Simulation summary

Q: What does DFT (LDA) give for silver on the nickel site (Ag_Ni) (site 2 of 3) in monoclinic Ni3PtSi4 in Pm, no. 6 (1/12 substitution) (remark: doubtful: it includes the strain energy of another functional's geometry)?
A: The energy of substitution is 2.67 eV.

Q: What does DFT-r2SCAN give for a (11-20) film of ordered Ga0.5Al0.5N (approx. thickness 8 Å, In instead of the outermost Ga)?
A: The ionization potential (IP) is 5.34 eV.

Q: What does DFT-PBEsol give for gallium on the nickel site (Ga_Ni) in orthorhombic PtNiAl2 in Pmn21, no. 31 (12.5% Ga doping)?
A: The unit-cell parameter a is 4.135 Å, the unit-cell edge length b is 5.185 Å, the unit cell dimension c is 5.172 Å, the doped-site bond distance d_avg, averaged over the 11 nearest neighbours is 2.707 Å and the ΔV/V (per-atom volumes) is 1.873 %.

Q: What does PBEsol+D3 give for zinc on the indium site (Zn_In) in a sheet of ordered In0.5Ga0.5Se (1/8 substitution) (remark: doubtful: it includes the strain energy of another functional's geometry)?
A: The energy of substitution is 1.03 eV.

Q: What does DFT-PBEsol give for a sheet of ordered W0.5Mo0.5Se2?
A: The unit-cell parameter a is 3.267 Å, the unit-cell edge length b is 5.660 Å, the average nearest-neighbor distance is 2.517 Å, the height difference Δz between the highest and lowest atoms is 3.338 Å and the W–neighbour distance averaged over the 6 closest atoms is 2.520 Å.

Task: estimate the PBE0@PBE result for a sheet of tetragonal Sn3ZnO4 in I4mm, no. 107 (2-layer slab) (remark: doubtful).
Answer: ionization potential (IP) 5.95 eV

Task: estimate the rVV10 result for a neutral vacancy on the tungsten sublattice (V_W) (next to 6 S) in trigonal W2Mo2S5Se3 in P3m1, no. 156 (simulation box of 36 atoms).
Answer: calculated E_gap (HOMO-LUMO) 0.000 eV

Q: What does RPBE give for orthorhombic ordered In0.5Ga0.5N in Pmn21, no. 31 (remark: doubtful: it includes the strain energy of another functional's geometry)?
A: The E_f is 0.01 eV atom⁻¹.

Task: estimate the DFT-PBEsol result for scandium on the indium site (Sc_In) (site 1 of 2) in rhombohedral In2GaAlS6 in R3, no. 146 (1/6 substitution).
Answer: unit-cell parameter a 6.300 Å, unit cell dimension c 17.11 Å, doped-site bond distance d_avg, averaged over the 6 nearest neighbours 2.568 Å and ΔV/V (per-atom volumes) -0.374 %

Task: estimate the DFT-PBEsol result for monoclinic ordered Ge0.5Sn0.5O2 in C2, no. 5.
Answer: atomic volume 18.6 Å³/atom

Q: What does DFT-PBE give for the (110) surface of BN in F-43m (6.4 Å film)?
A: The γ_surf is 2.82 J/m².

Q: What does vdW-DF-C09 give for the (010) surface plane of orthorhombic WRuO4 in Cmmm, no. 65 (film thickness 6.8 Å)?
A: The electronic DOS in a window of about ±0.2 eV centered on the Fermi energy is 0.546 states/eV per atom.

Q: What does DFT-r2SCAN give for the (010) surface of HfTi3N4 in C2/m (7.6 Å film) (remark: doubtful: it includes the strain energy of another functional's geometry)?
A: The γ_surf is 2.99 J/m².

Task: estimate the DFT-r2SCAN result for Ti8C5 in R-3m.
Answer: electronic DOS in a window of about ±0.4 eV centered on the Fermi energy 0.466 states/eV per atom

Q: What does DFT (LDA) give for orthorhombic titanium orthosilicate in Cmmm, no. 65?
A: The atomic volume is 8.9 Å³/atom.

Q: What does DFT-r2SCAN give for a sheet of W4S3O5 (remark: doubtful)?
A: The electron affinity χ is 3.95 eV.